Computed values

When the ligand-exchange pathway from ReF$_6$ + Si$_2$H$_6$ to ReHF$_5$ + SiH$_3$SiH$_2$F in the gas phase is calculated with ωB97M-V//ωB97X-D3(BJ) (remark: not checked against measurements; strong spin-orbit coupling is left out), the 298 K activation enthalpy for the doublet channel measured from the separated-reactant asymptote is 72.8 kJ/mol. When the gas-phase reaction Se(OMe)2 + H2O → Se(OH)(OMe) + MeOH is calculated with PBE0-D3(BJ) (remark: not checked against measurements; the barrier from the reactants' complex may be much higher), the single-step enthalpy of the transition state relative to separated reactants at 298 K is 105.9 kJ/mol and the entropy of activation at 298 K and 1 bar (elementary step, from separated reactants) is -154 J/(mol K). We ran ωB97M-V//ωB97X-D3(BJ) on the addition reaction RuO$_4$ + H$_2$ → RuO$_2$(OH)$_2$ in the gas phase (remark: not checked against measurements) and found that its activation enthalpy at 298 K relative to the separated reactants on the singlet surface is 53.8 kJ/mol. We ran r2SCAN-D4//PBE0-D3(BJ) on the gas-phase reaction SiH3(NMe2) + NH3 → SiH3(NH2) + HNMe2 (remark: not checked against measurements; the barrier from the reactants' complex may be much higher) and found that its single-step enthalpy of the transition state relative to separated reactants at 298 K is 91.2 kJ/mol. When the gas-phase metathesis of WCl$_6$ with SiH$_3$N(CH$_3$)$_2$ to form W(N(CH$_3$)$_2$)Cl$_5$ and SiH$_3$Cl is calculated with PW6B95-D3(BJ)//ωB97X-D3(BJ) (remark: not checked against measurements; part of the path wasn't followed, so the barrier may be higher), the activation enthalpy at 298 K relative to the separated reactants on the singlet surface is 79.8 kJ/mol. When the gas-phase protolysis Ir(acac)(CO)2 + CH3OH → Ir(CH3O)(CO)2 + Hacac (Hacac: acetylacetone (enol), acac: acetylacetonate) is calculated with PBE0-D3(BJ)//ωB97X-D3(BJ) (remark: the same calculation in ωB97M-V missed its lab check on activation energies; the saddle lies below the separated products), the activation enthalpy at 298 K relative to the separated reactants on the singlet surface is 64.7 kJ/mol. We ran ωB97M(2)//PBE0-D3(BJ) on the gas-phase reaction TaCl4(NHEt) → TaCl4(NH2) + C2H4 (remark: not checked against measurements) and found that its single-step enthalpy barrier at 298 K is 273.0 kJ/mol. When the gas-phase reaction ZrCp2Me2 + H2O → ZrCpMe2(OH) + CpH is calculated with r2SCAN-D4//PBE0-D3(BJ) (remark: not checked against measurements; the barrier from the reactants' complex may be much higher), the single-step enthalpy of the transition state relative to separated reactants at 298 K is 76.5 kJ/mol. When the addition reaction WO$_2$Cl$_2$ + HI → WO(OH)Cl$_2$I in the gas phase is calculated with PBE0-D3(BJ)//ωB97X-D3(BJ) (remark: not checked against measurements; part of the path wasn't followed, so the barrier may be higher), the activation enthalpy at 298 K relative to the separated reactants on the singlet surface is 30.8 kJ/mol. We ran ωB97M-V//PBE0-D3(BJ) on the gas-phase reaction TiCl3(NHMe) → TiHCl3 + HN=CH2 (remark: not checked against measurements; the saddle lies below the separated products) and found that its single-step enthalpy barrier at 298 K is 203.3 kJ/mol, its Gibbs free energy of activation at 298 K and 1 bar (one step) is 207 kJ/mol, its Gibbs free energy of activation at 500 K and 1 bar (one step) is 209 kJ/mol and its Gibbs free energy of activation at 700 K and 1 bar (one step) is 210 kJ/mol. When the gas-phase abstraction WOCl4 + H → WOCl3 + HCl is calculated with PW6B95-D3(BJ)//ωB97X-D3(BJ) (remark: the same calculation in ωB97M-V missed its lab check on activation energies; strong spin-orbit coupling is left out), the 298 K activation enthalpy for the doublet channel measured from the separated-reactant asymptote is -2.2 kJ/mol. When the gas-phase reaction SeH(SH) → Se + H2S is calculated with ωB97M(2)//PBE0-D3(BJ) (remark: not checked against measurements; the saddle lies below the separated products; the products need a change of spin), the single-step enthalpy barrier at 298 K is 161.8 kJ/mol.